Compound; Symmetry; Case; Functional; Result
rhombohedral Y₃ZnPO₃F₂; R-3m; -; r2SCAN; "G 66 GPa; Young's modulus of elasticity 169 GPa"
cubic Co₂ZrGe; Fm-3m; -; r2SCAN; enthalpy of formation -0.4 eV atom⁻¹
orthorhombic Sc₂Co₂NiSi; Cmcm; -; r2SCAN; "density 5.97 g/cm³; energy above the lowest-energy combination of other phases 14 meV atom⁻¹; cohesive energy (E_coh) 5.04 eV atom⁻¹; total DOS at the Fermi energy 0.57 per eV per atom"
HgZnSi2As4; I-4; -; HSE06 with spin-orbit coupling; computed band gap 1.4 eV
monoclinic PdPtGe₂; P2₁/m; -; r2SCAN; average volume per atom 16 Å3/atom
IrSn2; Fm-3m; (110) surface; r2SCAN; work function φ 4.5 eV
D023 MnPd3; I4/mmm; (001) surface; r2SCAN; surface energy per unit area 1.7 J m-2
monoclinic Y₃W₃Mo₂O₂₀; C2/c; -; r2SCAN+U; "density 5.74 g/cm³; energy above the lowest-energy combination of other phases 62 meV atom⁻¹; total DOS at the Fermi energy 0.22 per eV per atom"
monoclinic Tm₃Al₅O₁₂ (thulium aluminium garnet); Pm; (120) surface plane; r2SCAN; surface energy per unit area 1.8 J m-2
monoclinic Rb₂Li₃CuSeS₂; C2/m; -; rev-vdW-DF2; "density 3.53 g/cm³; energy above the lowest-energy combination of other phases 79 meV atom⁻¹"
YHf15Ge16; Cm; -; r2SCAN; magnetization M 0.0 μ_B/atom
monoclinic LaTaO₄ (lanthanum orthotantalate); P2/c; -; r2SCAN; "G 63 GPa; Young's modulus of elasticity 165 GPa"
hexagonal Y₆Ge₁₇; P6₃/mcm; -; r2SCAN; "density 5.77 g/cm³; energy above the lowest-energy combination of other phases 123 meV atom⁻¹; cohesive energy (E_coh) 4.36 eV atom⁻¹; total DOS at the Fermi energy 0.20 per eV per atom"
trigonal SiOSe₃; P3₁; -; HSE06; computed band gap 2.7 eV
monoclinic CuRh₂O₃(OH); P2₁/m; -; r2SCAN+D4; bulk modulus B_0 169 GPa
trigonal Tl₆Si₂O₇(21-30) surface; P-3; -; r2SCAN; surface energy per unit area 0.2 J m-2